When orthorhombic V-Cr compound V3Cr13 [#38] is calculated with DFT-r2SCAN, the states at the Fermi level is 0.55 per eV per atom.

When tetragonal SrNiRhGe2 (strontium nickel rhodium germanide) [#119] is calculated with DFT-r2SCAN, the states at the Fermi level is 0.52 per eV per atom.

When SrCaN [P21/m] is calculated with r2SCAN+rVV10, the states at the Fermi level is 0.27 per eV per atom.

We ran DFT-r2SCAN on trigonal BaYZn2Ge2 (barium yttrium zinc germanide) [#164] and found that its states at the Fermi level is 0.61 per eV per atom.

When trigonal Hf-Ta-V compound HfTa3V8 [#156] is calculated with DFT-r2SCAN, the states at the Fermi level is 1.19 per eV per atom.

We ran DFT-r2SCAN on orthorhombic Ba-Rh-Pd-In compound Ba2RhPdIn4 [#38] and found that its states at the Fermi level is 0.45 per eV per atom.

We ran DFT-r2SCAN on TiIr3Ga2 [Cmmm] and found that its states at the Fermi level is 0.35 per eV per atom.

We ran DFT-r2SCAN on orthorhombic Pd-Zn compound Pd5Zn3 [#65] and found that its states at the Fermi level is 0.28 per eV per atom.